Computed values

CdHg₇Te₈ (space group R3m); MACE-MPA-0 (machine-learned potential); enthalpy of formation -0.23 eV atom⁻¹
ZrTi2GeO8 (space group Cm), at 5 GPa; GLLB-SC; effective mass of electrons 1.47 m_e
Pt₆Cu₈SnPb (space group P-1), (001) biaxial strain, ε_∥ = -1.5%, ε_⊥ = 0; r2SCAN meta-GGA; mean distance to the closest neighbouring atom 2.604 Å; shortest bond length from Pt to its first coordination sphere 2.553 Å; maximum distance from Pt to its first-shell neighbors 2.815 Å
CaSbSe₂F (space group P4/nmm); rev-vdW-DF2; enthalpy of formation -1.76 eV atom⁻¹
Hf₄CN (space group I-4m2); MACE-MPA-0 (machine-learned potential); bulk modulus B 170 GPa
Ta₂Ru₅Co (space group P4/mmm), -3% (100) biaxial strain; r2SCAN meta-GGA; mean atomic volume 13.8 Å3/atom
CdTe (space group R-3m); r2SCAN+D3(BJ); calculated direct band gap 1.006 eV; vs lab value: CdTe (sphalerite, F-43m): band gap 1.5 eV (at Γ)
Ti₂Ni₇ (space group C2/m); r2SCAN meta-GGA; spectral reflectance at 589 nm 62.27 %; n(589 nm) 3.397; Im(ñ) at 589 nm 4.084; n(193 nm) 0.813; Im(ñ) at 193 nm 2.001
CaLaNi₄As₄ (space group P4/mmm); HSE06 hybrid DFT; stiffness matrix element C33 175.4 GPa; stiffness matrix element C44 58.62 GPa; Hill-averaged Poisson ratio 0.280; longitudinal sound velocity v_l (polycrystalline) 5.070 km s⁻¹; S-wave velocity of the polycrystalline material 2.804 km s⁻¹; Debye temperature from elastic constants 364.8 K
W₂MoTe₆ (space group C2/m); r2SCAN+rVV10; mean atomic volume 26.1 Å3/atom
Zr2GeC MAX phase (space group P63/mmc), +2.25% biaxial strain in the (0001) plane, other dimensions held; MS2; electronic DOS in a window of about ±0.2 eV centered on the Fermi energy 0.382 states/eV per atom
Cd₂PtSSe₂ (space group P-3m1); r2SCAN meta-GGA; spectral reflectance at 589 nm 32.26 %; n(589 nm) 2.946; Im(ñ) at 589 nm 1.351; n(193 nm) 1.443; Im(ñ) at 193 nm 1.816